Simulation summary

crystal, space group, system, method, result
titanium telluride (TiTe), "P4/nmm, No. 129", -, r2SCAN+rVV10, "monolayer thickness between outermost atomic centers 4.11 Å; layer strain upon isolation from the bulk -0.2 %; d_interlayer (bulk) 7.09 Å; d_min (interlayer, atom to atom) 3.95 Å"
palladium fluoride (PdF4), "Fdd2, No. 43", native fluorine interstitial (F_i), DD-RSH-CAM, (0/+1) donor level above the valence band 1.81 eV; (0/+1) donor level below the conduction band 3.70 eV; (−1/0) acceptor level above the valence band 4.39 eV; (−1/0) acceptor level below the conduction band 1.12 eV
cerussite (PbCO3), Pnma, interstitial O, r2SCAN with HSE06 band edges, unpaired electron number in the q = +2 state 0.00; unpaired electron number in the q = +1 state 1; unpaired electron number in the q = 0 state 0.00; unpaired electron number in the q = -2 state 0.00
MgRh6As4, P-6m2, "(10-11) surface, ending in Rh over Mg", r2SCAN, workfunction 4.0 eV